When the (011) surface of Ba4MgGe2N6 [Fddd] is calculated with r2SCAN, the ionization energy is 2.29 eV.
We ran r2SCAN+DMFT at 600 K with a fixed double counting on tetragonal CoPt [I4$_1$/amd] (double counting: fixed, bands: r2scan, kelvin: 600) and found that its relative change in ρ at one-tenth of the assumed scattering rate is 25 % and its paramagnetic DMFT electronic thermal conductivity at 600 K is 37.6 W/mK.
We ran r2SCAN+rVV10 on orthorhombic ordered SnSe$_{0.5}$S$_{0.5}$ [Pmc2$_1$] and found that its density is 5.57 g/cm³, its energy relative to the most stable decomposition products is 5 meV atom⁻¹ and its crystal binding energy relative to isolated atoms is 3.67 eV/atom.
We ran r2SCAN+rVV10 on monoclinic In$_6$Te$_{11}$Se$_4$ [Cm] and found that its average volume per atom is 32.4 Å³/atom.
We ran r2SCAN on Cu2HgSiSe3S [Cm] and found that its shear modulus G is 27 GPa and its elastic modulus (E) is 71 GPa.
We ran r2SCANh on orthorhombic PbSc$_2$O$_4$ [Pnma] and found that its ε(0) is 59.4.
When tetragonal Na$_2$BaS$_4$ [I4/mcm] is calculated with r2SCAN+rVV10, the shear modulus G is 18 GPa and the elastic modulus (E) is 47 GPa.
We ran HSEsol on orthorhombic Ta$_2$O$_3$Cl$_3$ [Ibam] and found that its density is 4.41 g/cm³.
We ran r2SCAN on tetragonal TlInSe2 [I4/mcm] and found that its bulk elastic modulus is 28 GPa.
When ScTe3 [Cmcm] is calculated with r2SCAN+rVV10, from the optical spectrum, the free-carrier plasma frequency ω$_p$ is 6.04 eV.
When rhombohedral V$_3$Ru$_3$Os$_2$CuGe [R3m] is calculated with r2SCAN, the net magnetization is 0.00 μB/atom.
When a (01$\bar{1}$3)-oriented trigonal Li$_3$Cu$_2$Zn$_4$ surface [P$\bar{3}$m1] is calculated with r2SCAN, the surface energy per unit area is 1.07 J/m^2.